{"compound": "PdF4", "space_group": "I41md", "system": "(100) surface, 13.2 Å film", "method": "PET-OMAD-S (machine-learned potential)", "surface energy [J/m²]": 0.65}
{"compound": "Ta2NbC3", "space_group": "P-62m", "system": "(10-11) surface, 10.0 Å film", "method": "optB88-vdW", "remark": "doubtful: it includes the strain energy of another functional's geometry", "surface energy [J/m²]": 2.39}
{"compound": "Mg5ZnO6", "space_group": "C2/m", "system": "(100) surface, 6.4 Å film", "method": "DFT (PBE)", "surface energy [J/m²]": 0.88}
{"compound": "Ag3In(10-10) surface", "space_group": "P-3m1", "system": "film thickness 5.2 Å", "method": "DFT-LDA", "surface energy [J/m²]": 0.91}
{"compound": "rock-salt NiO(110) surface", "system": "film thickness 4.4 Å", "method": "rigid-ion Morse (force field)", "remark": "not the ground state", "surface energy [J/m²]": 2.10}
{"compound": "GaAl4Sb5(11-20) surface", "space_group": "R3m", "system": "film thickness 4.4 Å", "method": "MACE-MPA-0 (machine-learned potential)", "surface energy [J/m²]": 0.45}
{"compound": "AgLiCl2", "space_group": "R-3m", "system": "(10-10) surface, 4.3 Å film", "method": "MACE-MPA-0 (machine-learned potential)", "surface energy [J/m²]": 0.19}
{"compound": "Nb2WVO8(010) surface", "space_group": "Cmm2", "system": "film thickness 6.8 Å", "method": "SevenNet-l3i5 (machine-learned potential)", "remark": "not the ground state", "surface energy [J/m²]": 0.56}